Computed values

## a-InGaZnO (In:Ga:Zn = 1:3:6), O atom (bonded to 1 Ga and 2 Zn; to 1 Ga and 3 Zn without the defect; 2.49 Å from the defect) at an O vacancy (charge +2; the missing O was bonded to 1 Ga and 3 Zn; nearest metals Zn at 2.0 Å, Zn at 2.5 Å, Zn at 2.8 Å, Zn at 2.8 Å and Ga at 3.0 Å)
r2SCAN results
remark: not checked against measurements; a learned potential made the glass; includes a lasting rearrangement of the glass; without the cell's charged background, about 0.2 eV higher per unit of positive charge; with the core hole its sign may differ
initial-state O 1s core-level shift (CLS) from the mean O binding energy in the defect-free film: 0.06 eV
initial-state oxygen 1s core-electron binding energy minus that of the same atom without the defect: 0.00 eV

## a-InGaZnO (In:Ga:Zn = 2:1:2), O atom (bonded to 1 In and 3 Zn; 3.05 Å from the defect) at an O vacancy holding one H (charge +1; as H on metal; the missing O was bonded to 2 Ga and 1 Zn; nearest metals Ga at 1.7 Å, Zn at 2.1 Å, Ga at 2.8 Å, Zn at 2.9 Å and In at 3.4 Å)
r2SCAN results
remark: not checked against measurements; a learned potential made the glass; includes a lasting rearrangement of the glass; without the cell's charged background, about 0.2 eV higher per unit of positive charge; with the core hole its sign may differ
initial-state O 1s core-level shift (CLS) from the mean O binding energy in the defect-free film: -0.18 eV
initial-state oxygen 1s core-electron binding energy minus that of the same atom without the defect: 0.08 eV